Calculated properties

r²SCAN predicts that In5Te2Zr3 (I4/mmm) has a density of 7.74 g/cm³, an energy above competing phases of 42 meV/atom, a cohesive energy of 3.90 eV/atom and a states at Fermi level of 0.52 per eV per atom.
r²SCAN gives Zr4InSi4 (Immm) a density of 5.97 g/cm³, an energy above competing phases of 155 meV/atom, a cohesive energy of 5.59 eV/atom and a states at Fermi level of 0.63 per eV per atom.
r²SCAN gives Fe6HSi2 (Fm-3m) a density of 6.81 g/cm³, an energy above competing phases of 46 meV/atom, a cohesive energy of 4.55 eV/atom and a states at Fermi level of 0.47 per eV per atom.
r²SCAN gives AlIr4Li2Ta (P4/mmm) a density of 15.25 g/cm³, an energy above competing phases of 16 meV/atom, a cohesive energy of 6.08 eV/atom and a states at Fermi level of 0.29 per eV per atom.
r²SCAN gives GaGeN3Sr (P21) a density of 5.51 g/cm³, an energy above competing phases of 17 meV/atom and a cohesive energy of 4.48 eV/atom.
r²SCAN predicts that Fe6HP2 (Fm-3m) has a density of 6.79 g/cm³, an energy above competing phases of 139 meV/atom, a cohesive energy of 4.22 eV/atom and a states at Fermi level of 0.49 per eV per atom.
r²SCAN gives O12W5 (P21) a density of 9.64 g/cm³, an energy above competing phases of 110 meV/atom, a cohesive energy of 6.46 eV/atom and a states at Fermi level of 0.20 per eV per atom.
r²SCAN predicts that MnFe (Pmma) has a density of 6.88 g/cm³, an energy above competing phases of 138 meV/atom, a cohesive energy of 3.81 eV/atom and a states at Fermi level of 0.57 per eV per atom.
r²SCAN predicts that Ga3Li3S4Te2 (I-42d) has a density of 3.71 g/cm³, an energy above competing phases of 29 meV/atom and a cohesive energy of 3.48 eV/atom.
r²SCAN gives N7NaSi5 (P63mc) a density of 3.46 g/cm³, an energy above competing phases of 218 meV/atom and a cohesive energy of 5.49 eV/atom.
r²SCAN predicts that OSnTi2 (P63/mmc) has a density of 6.54 g/cm³, an energy above competing phases of 185 meV/atom, a cohesive energy of 5.27 eV/atom and a states at Fermi level of 0.58 per eV per atom.
r²SCAN gives ZrCuSiAs-type AsMnOSm a density of 6.84 g/cm³ and an energy above competing phases of -110 meV/atom.